Computed values

YNiBC (P4/nmm); r²SCAN; density ρ: 5.88 g/cm^3; energy relative to competing phases: -28 meV per atom; cohesive energy per atom: 6.25 eV atom⁻¹; total DOS at the Fermi energy: 0.17 per eV per atom
Ti<sub>2</sub>CN (R-3m, #166); r²SCAN; density ρ: 5.16 g/cm^3; energy relative to competing phases: 1 meV per atom; cohesive energy per atom: 6.94 eV atom⁻¹; total DOS at the Fermi energy: 0.33 per eV per atom
Ca2Pt2SnSi (P21); r²SCAN; density ρ: 7.18 g/cm^3; energy relative to competing phases: 95 meV per atom; cohesive energy per atom: 4.85 eV atom⁻¹; total DOS at the Fermi energy: 0.21 per eV per atom
Re<sub>2</sub>OsIrB<sub>2</sub> (P3m1, #156), non-spin-polarized; r²SCAN; density ρ: 18.41 g/cm^3; cohesive energy per atom: 7.37 eV atom⁻¹; total DOS at the Fermi energy: 0.48 per eV per atom
Ruddlesden-Popper barium orthoplumbate; r²SCAN; density ρ: 7.29 g/cm^3; energy relative to competing phases: -29 meV per atom; cohesive energy per atom: 4.82 eV atom⁻¹; vs measured: density 7.34 g/cm³ (tetragonal)
K<sub>3</sub>LaI<sub>3</sub>Br<sub>3</sub> (R3, #146); r2SCAN+rVV10; density ρ: 3.37 g/cm^3; cohesive energy per atom: 3.46 eV atom⁻¹
Li<sub>2</sub>CoSiO<sub>4</sub> (lithium cobalt orthosilicate) (I-42m, #121); r2SCAN+U; density ρ: 3.39 g/cm^3; energy relative to competing phases: -9 meV per atom
SmMo<sub>2</sub>SiC (Cmcm, #63); GGA-PBE; density ρ: 7.63 g/cm^3; energy relative to competing phases: 0 meV per atom; total DOS at the Fermi energy: 0.50 per eV per atom